Calculations on a film, in (100) orientation, of lead tin sulfide Pb$_{2}$SnS$_{3}$ (about 8 Å thick ({110} on the underlying cubic axes), with Zn for the outermost Pb) with DFT-HSE06 yield a conduction band minimum below the vacuum level of 3.9 eV.
Calculations on Zr$_{3}$Hf$_{3}$Ge$_{2}$P (P$\bar{6}$2m, no. 189) with PET-OMAD-S (machine-learned potential) yield a c$_{44}$ of 84.40 GPa, an ω$_{max}$(Γ) of the simulation cell of 401.7 1/cm, a Poisson's ratio (Voigt–Reuss–Hill average) of 0.257, a longitudinal acoustic velocity (polycrystalline average) of 4.832 km/s, a transverse sound velocity v$_{t}$ of the polycrystalline aggregate of 2.763 km/s and a Debye temperature from elastic constants of 343.9 K.
With DFT-r2SCAN, we obtain for a neutral nitrogen vacancy (next to 2 Mg, 2 Sc and 1 Sn) in magnesium scandium tin nitride MgSc$_{2}$SnN$_{4}$ (Pmm2, no. 25) (32-atom cell, from the pure elements) a formation enthalpy of 2.3 eV.
With DFT-PBEsol, we obtain for a nitrogen-for-carbon substitution (site 3 of 4) in zirconium titanium carbide ZrTi$_{5}$C$_{6}$ (P4/mmm, no. 123) (1 in 24) an average DOS within approximately ±0.4 eV of the Fermi level of 0.168 states/eV per atom.
With DFT-HSE06, we obtain for the (110) MoPt$_{2}$Si$_{2}$Ge surface (Pmc2$_{1}$, no. 26) (9.8 Å film) a workfunction of 4.8 eV.
Calculations on the (110) surface of MoRh4 (I4/m) (12.8 Å film) with DFT-r2SCAN yield a workfunction of 4.5 eV.
With DFT-HSE06, we obtain for a thallium-for-aluminum substitution (12-fold site) in ScMn$_{4}$Al$_{8}$ intermetallic (C2/m, no. 12) (1 in 16) a substitutional energy of 2.3 eV.
With DFT-HSE06, we obtain for the (11$\bar{2}$0) CaMg$_{2}$AsSb surface (P3m1, no. 156) (6.7 Å film) a calculated E$_{g}$ of 1.5 eV.
Calculations on CuB2C8N8 (C2/m) with PBEsol+D3 yield a magnetic moment per atom of 0.1 Bohr magnetons per atom.
With DFT-PBEsol, we obtain for a neutral vanadium vacancy (8-fold site) in V$_{4}$Mo$_{3}$Fe intermetallic (P4/mmm, no. 123) (32-atom cell, from the pure elements) a formation enthalpy of 3.8 eV.
Calculations on TiVMoCo intermetallic (P4mm, no. 99) with DFT-PBEsol yield a minimum optical phonon frequency ω$_{min}$ at the Γ point (imaginary modes negative) of 57.59 1/cm.
With DFT-r2SCAN, we obtain for a (010)-oriented surface of rubidium calcium zinc sulfide Rb$_{2}$CaZn$_{2}$S$_{4}$ (C2/m, no. 12) (7.9 Å film) a surface energy of 0.6 J/m2.
Calculations on a (110)-oriented surface of Ti$_{3}$Cu$_{2}$Ga intermetallic (P4/mmm, no. 123) (7.9 Å film) with DFT-PBEsol yield a calculated E$_{g}$ of 0.0 eV.
Calculations on LaRhGa (P-62m) with DFT-PBEsol yield a calculated E$_{g}$ of 0.0 eV.
Calculations on a (100)-oriented surface of nickel antimonide Ni$_{3}$Sb (I4/mmm, no. 139) (3.7 Å film) with PET-OMat-S (machine-learned potential) yield a surface energy of 1.5 J/m2.
Calculations on a (11$\bar{2}$0)-oriented surface of BaCu$_{2}$In intermetallic (R$\bar{3}$m, no. 166) (6.7 Å film) with rev-vdW-DF2 yield a workfunction of 3.4 eV.
With DFT-HSE06, we obtain for an oxygen-for-sulfur substitution (4-fold site) in CaBiS$_{2}$Br (C2/m, no. 12) (1 in 12) a calculated width of the largest electronic gap close to E$_{F}$ of 2.653 eV and a calculated HOMO-LUMO energy gap ΔE$_{HL}$ of 2.653 eV.
Calculations on a zinc-for-gallium substitution (site 1 of 4) in La$_{2}$AgGa$_{10}$ intermetallic (C2/m, no. 12) (1 in 40) with DFT-r2SCAN yield a unit-cell parameter a of 6.363 Å, a lattice constant b of 6.360 Å, a c-axis length of 13.21 Å, an average of the 4 shortest interatomic distances from the doping site of 2.584 Å and a relative change in volume per atom of -0.302 %.
Calculations on SrCaPt$_{2}$SiGe$_{5}$ (Amm2, no. 38) with LAK yield a calculated E$_{g}$ of 0.0 eV.
With DFT-PBEsol, we obtain for the (10$\bar{1}$0) HP-LaPdSn surface (19.7 Å film) a workfunction of 2.8 eV.
Calculations on Co$_{4}$NiCu intermetallic (P3m1, no. 156) with DFT-HSE06 (remark: doubtful: the run may have ended in a false, metastable or unconverged electronic or spin state) yield an average DOS within approximately ±0.4 eV of the Fermi level of 0.355 states/eV per atom, a spin polarisation near the Fermi level of -36.76 % and a maximum spin magnetic moment on a single atom of 2.159 Bohr magnetons.
With HISS, we obtain for the (11-20) surface of Ba2NiCu (R3m) (6.4 Å film) an average DOS within approximately ±0.2 eV of the Fermi level of 0.440 states/eV per atom.
Calculations on a (001)-oriented surface of potassium vanadium bromide K$_{2}$VBr$_{6}$ (C2/m, no. 12) (5.9 Å film) with DFT-HSE06 yield an ionization energy of 7.0 eV.
Calculations on a neutral beryllium vacancy in beryllium zinc sulfide BeZnS$_{2}$ (Pna2$_{1}$, no. 33) (32-atom cell) with DFT-r2SCAN yield a cell spin magnetic moment of 1.904 Bohr magnetons and a maximum spin magnetic moment on a single atom of 0.244 Bohr magnetons.
Calculations on a (001)-oriented surface of CaPtGa$_{2}$ intermetallic (Cmcm, no. 63) (13.8 Å film) with DFT-r2SCAN yield a workfunction of 4.2 eV.
With DFT (LDA), we obtain for the (110) surface of Li2O (P42/mnm) (9.1 Å film) a conduction band minimum below the vacuum level of 1.3 eV.
With DFT-HSE06, we obtain for a bromine-for-iodine substitution (next to 1 In, 3 K and 2 Na) in potassium sodium indium iodide K$_{2}$NaInI$_{4}$ (P2/m, no. 10) (6.25% Br) a unit-cell parameter a of 8.481 Å, a lattice constant b of 4.914 Å, a c-axis length of 8.558 Å, an average of the 6 shortest interatomic distances from the doping site of 3.361 Å and a relative change in volume per atom of -1.022 %.
With DFT-HSE06, we obtain for the scandium gallium aluminum nitride ScGa$_{3}$Al$_{3}$N$_{7}$ (R3m, no. 160) a calculated width of the largest electronic gap close to E$_{F}$ of 2.618 eV and a calculated HOMO-LUMO energy gap ΔE$_{HL}$ of 2.618 eV.
With DD-RSH-CAM, we obtain for the potassium lead hafnium selenide K$_{2}$PbHfSe$_{4}$ (P2/m, no. 10) a calculated width of the largest electronic gap close to E$_{F}$ of 1.458 eV and a calculated HOMO-LUMO energy gap ΔE$_{HL}$ of 1.458 eV.
With DFT-HSE06, we obtain for the (100) surface of Mg4CuZn (I422) (9.8 Å film) a workfunction of 3.6 eV.
With r2SCAN+rVV10, we obtain for the (100) In$_{3}$Ga$_{2}$As$_{2}$Sb$_{3}$ surface (I$\bar{4}$m2, no. 119) (8.7 Å film) an ionization energy of 4.7 eV.
Calculations on a calcium-for-sodium substitution in rubidium sodium thorium oxide Rb$_{2}$Na$_{2}$ThO$_{4}$ (C2/m, no. 12) (1 in 6) with r2SCAN+rVV10 yield a substitutional energy of -1.3 eV.